First-principles data

1. monoclinic Cu2ZnGeTe3S (space group Cm, monoclinic): r2SCAN+rVV10 atomic volume 24.4 Å³/atom
2. SrNb2O4 (space group Pbcm): HSE06 atomic volume 13.2 Å³/atom